Crystal	System	Theory	Remark	Result
α-quartz SiO2(10-10) with 7.6 vicinal silanols per nm²	etch step (*O)3SiF + HF(g) + NH3(g) → (*O)2SiF2 + *OH + NH3(g) (HF breaking the Si-O back bond, with NH3 as the proton's relay), 1.31 nm² cell	HSE06-D3(BJ)//r²SCAN+rVV10 with a CCSD(T) cluster correction	r2SCAN+rVV10 missed its lab check on barriers; a better way to the gas may need less; a higher saddle may lie on the way; a proton is already shared or passed in the adsorbed state; the reference surface relaxed to a lower form	overall barrier height (greatest energy of any state above any preceding one, desorption steps included) 2.03 eV
hydroxylated ZrO2 (monoclinic) (-111), 4.5 bridging OH/nm^2	reaction O-H* + SiH2(NEt2)2 → O-SiH2(NEt2)* + HNEt2 (first ligand exchange), 1.33 nm² surface cell	rev-vdW-DF2//r²SCAN+rVV10	r2SCAN+rVV10 missed its lab check on barriers; a higher saddle may lie on the way; the path ends above the lowest product, and the step's own rise may be far lower	overall kinetic barrier for reaction and desorption (largest cumulative climb between any state and a later one) 1.10 eV
inward diffusion of B at the Ru(10-10) surface	1.4 B atoms/nm², from its most stable site on the surface to that up to 2.15 Å deep	RPBE on rescaled rev-vdW-DF2 geometries	not checked against measurements	overall ΔE‡ (no ZPE correction) 1.41 eV
Si(111) with one H on each top Si atom	etch step (*Si)SiF3 + F(g) → *Si• + SiF4(g) (F• breaking the last Si-Si back bond), 1.15 nm² surface cell	RPBE//r²SCAN+rVV10	r2SCAN+rVV10 missed its lab check on barriers; its electronic state is in doubt; no saddle was found; semilocal DFT tends to lower or remove radicals' barriers	overall barrier height with desorption, max(E_j − E_i) for state j after state i 0.00 eV
hydroxylated wurtzite ZnO(0001) with 5.6×10¹⁴ cm⁻² bridging OH groups	reaction O-H* + Sn(iPr)(NMe2)3 → O-Sn(iPr)(NMe2)2* + HNMe2 (first ligand exchange), 1.08 nm² surface cell	RPBE//r²SCAN+rVV10	r2SCAN+rVV10 missed its lab check on barriers; the path ends above the lowest product, and the step's own rise may be far lower; the polar slab has an unscreened field	overall kinetic barrier for reaction and desorption (largest cumulative climb between any state and a later one) 0.65 eV
5-fold site on the ScF3(100) surface	ligand transfer F* + AlCl(CH3)2 → CH3* + AlFCl(CH3), which hands CH3 to a top Sc atom (originally bonded to 5 F; already with 1 CH3 in place of as many F), 1.62 nm² surface cell	ωB97M-V//r²SCAN+rVV10	r2SCAN+rVV10 missed its lab check on barriers; a higher saddle may lie on the way; a lower path may exist; other bonds change too; the product has a lower form	overall barrier height with desorption, max(E_j − E_i) for state j after state i 4.20 eV
hydroxylated Al2O3(0001) of the α phase, with 15.3 bridging OH groups per nm²	reaction O-AlMeCl* + H2O2 → O-AlCl(OMe)* + H2O (oxidant's insertion; following O-H* + AlMe2Cl → O-AlMeCl* + CH4; the grafted Al is bonded to one O and two OH of the surface), 1.37 nm² supercell	rev-vdW-DF2//r²SCAN+rVV10	not checked against measurements	overall kinetic barrier (largest E_later − E_earlier over all pairs of states, counting desorption) 0.58 eV
β-Si3N4(0001) bearing 6.0 NH2 groups and 6.0 NH groups per nm²	reaction N-H* + HfI4 → N-HfI3* + HI (first ligand exchange), 1.50 nm² surface cell	r²SCAN+rVV10	this method missed its lab check on barriers; a lower path may exist; the path ends above the lowest product, and the step's own rise may be far lower	overall kinetic barrier for reaction and desorption (largest cumulative climb between any state and a later one) 1.03 eV
outward diffusion of H at the Rh(100) surface	the most weakly bound atom of an adsorbed layer of 15.5 H atoms/nm² (9 per cell), with the others left on the surface, from its most stable site up to 2.15 Å deep to that on the surface	rev-vdW-DF2	not checked against measurements	overall ΔE‡ (no ZPE correction) 0.24 eV; ZPE(TS) − ZPE(IS) 0.06 eV; attempt frequency ν_0 (T = 300 °C) 6.2e+12 s⁻¹
hydroxylated hexagonal La2O3(0001) surface with 10.0 OH/nm²	reaction O-H* + O-ZrCl3* → (O)2ZrCl2* + HCl (later ligand exchange; following O-H* + ZrCl4 → O-ZrCl3* + HCl; the grafted Zr is bonded to one O and two OH of the surface), 1.20 nm² surface cell	HSE06-D3(BJ)//r²SCAN+rVV10	r2SCAN+rVV10 missed its lab check on barriers; a lower path may exist; may be largely strain; other bonds change too; the path ends above the lowest product, and the step's own rise may be far lower	overall kinetic barrier for reaction and desorption (largest cumulative climb between any state and a later one) 2.40 eV
alpha-AlF3 (01-12), 5-fold coordinated site	ligand transfer F* + AlCl(CH3)2 → CH3* + AlFCl(CH3), which hands CH3 to a top Al atom (originally bonded to 5 F), 1.92 nm² surface cell	rev-vdW-DF2//r²SCAN+rVV10	r2SCAN+rVV10 missed its lab check on barriers; a higher saddle may lie on the way; a lower path may exist; a more strongly bound state lies off this path; the saddle may be that of another motion	overall barrier height with desorption, max(E_j − E_i) for state j after state i 2.69 eV
H-terminated 4H-SiC(000-1), one H per top C atom	etch step (*Si)3CH + OH(g) → (*Si)3C• + H2O(g) (OH• taking H), 0.98 nm² surface cell	RPBE//r²SCAN+rVV10	r2SCAN+rVV10 missed its lab check on barriers; no saddle was found; on the hexagonally stacked one of this polytype's two terraces; semilocal DFT tends to lower or remove radicals' barriers	overall barrier height with desorption, max(E_j − E_i) for state j after state i 0.08 eV
near-surface diffusion of N deeper into Ni/Si-terminated NiSi(010)	axes b < a < c, the most weakly bound atom of an adsorbed layer of 5.2 N atoms/nm² (3 per cell), with the others left on the surface, from its most stable site on the surface to that up to 2.15 Å deep	RPBE on rescaled rev-vdW-DF2 geometries	not checked against measurements	overall ΔE‡ (no ZPE correction) 2.38 eV
inward diffusion of N at the Si-terminated C49-TiSi2(021) surface	axes a < c < b, 1.2 N atoms/nm², from its most stable site on the surface to that up to 2.37 Å deep	r²SCAN+rVV10 on rescaled rev-vdW-DF2 geometries	not checked against measurements; the real surface would probably be partly covered by its own adatoms	overall ΔE‡ (no ZPE correction) 2.61 eV
outward diffusion of B at the Al-terminated γ-TiAl(110) surface	indices of the four-atom cell, 1.5 B atoms/nm², from its most stable site up to 2.15 Å deep to that on the surface	RPBE on rescaled rev-vdW-DF2 geometries	not checked against measurements	overall ΔE‡ (no ZPE correction) 1.74 eV
fluorinated monoclinic HfO2(-111), with 18.3 F per nm²	ligand transfer F* + Al(CH3)3 → CH3* + AlF(CH3)2, which hands CH3 to a top Hf atom (originally bonded to 5 F and 3 O; already with 1 CH3 in place of as many F), 1.31 nm² cell	HSE06-D3(BJ)//r²SCAN+rVV10	r2SCAN+rVV10 missed its lab check on barriers; a higher saddle may lie on the way; a surface atom is also pulled from its site; the product has a lower form; the starting surface has a lower form; the surface is metastable, as it has a lower form	overall barrier height with desorption, max(E_j − E_i) for state j after state i 2.47 eV
inward migration of B at the NiSi2(111) surface with Si termination	2.0 B/nm², most stable surface site → most stable subsurface site within the top 2.58 Å	rev-vdW-DF2	not checked against measurements; a lower route may have been missed; the saddle leads to a state with a displaced host atom	overall ΔE‡ (no ZPE correction) 0.80 eV
HfF4(100)	ligand transfer F* + SiCl(CH3)3 → Cl* + SiF(CH3)3, which hands Cl to a top Hf atom (originally bonded to 6 F), 1.52 nm² cell	HSE06-D3(BJ)//r²SCAN+rVV10	r2SCAN+rVV10 missed its lab check on barriers; a more strongly bound state lies off this path	overall barrier height with desorption, max(E_j − E_i) for state j after state i 1.00 eV
H-covered Ge(100)-(2×1) at 1 ML (one H per dimer atom)	reaction Ge-H* + Ti(OiPr)4 → Ge-OiPr* + TiH(OiPr)3 (ligand's swap with surface hydrogen), 1.28 nm² surface cell	HSE06-D3(BJ)//r²SCAN+rVV10	not checked against measurements	overall kinetic barrier for reaction and desorption (largest cumulative climb between any state and a later one) 2.23 eV
LiF(100) facet	ligand transfer F* + SiCl(CH3)3 → Cl* + SiF(CH3)3, which hands Cl to a top Li atom (originally bonded to 5 F), 1.18 nm² surface cell	r²SCAN+rVV10	this method missed its lab check on barriers; the product has a lower form	overall barrier height with desorption, max(E_j − E_i) for state j after state i 1.95 eV
inward diffusion of O at the Si-terminated ZrSi2(021) surface	axes c < a < b, the most weakly bound atom of an adsorbed layer of 9.8 O atoms/nm² (6 per cell), with the others left on the surface, from its most stable site up to 2.58 Å deep to that 2.58 to 5.16 Å deep	rev-vdW-DF2	not checked against measurements; metastable, as a structure with a displaced host atom lies lower	overall ΔE‡ (no ZPE correction) 2.46 eV; ZPE(TS) − ZPE(IS) -0.02 eV; attempt frequency ν_0 (T = 300 °C) 5.5e+12 s⁻¹
Ti(0001) with 3.4 I per nm² on its terrace	etch step *TiI + *I → TiI2(g) (the Ti is an adatom, and takes I from the terrace), 1.19 nm² cell	rev-vdW-DF2//r²SCAN+rVV10	not checked against measurements; its electronic state is in doubt; r2SCAN+rVV10's magnetism here may be an artefact; the open-shell product is less sure; the saddle may be that of another motion	overall barrier height with desorption, max(E_j − E_i) for state j after state i 5.58 eV
F-covered bixbyite In2O3(111) with 3.4 F atoms per nm²	ligand transfer F* + GaCl3 → Cl* + GaFCl2, which hands Cl to a top In atom (originally bonded to 3 O and 3 F), 1.78 nm² surface cell	r²SCAN+rVV10	this method missed its lab check on barriers; a higher saddle may lie on the way; a more strongly bound state lies off this path; the reagent may bind far more strongly at the surface's O	overall barrier height with desorption, max(E_j − E_i) for state j after state i 2.35 eV
ZnF2(110) facet	ligand transfer F* + GeCl4 → Cl* + GeFCl3, which hands Cl to a top Zn atom (originally bonded to 5 F), 1.65 nm² surface cell	ωB97M-V//r²SCAN+rVV10	r2SCAN+rVV10 missed its lab check on barriers; a more strongly bound state lies off this path	overall barrier height with desorption, max(E_j − E_i) for state j after state i 0.78 eV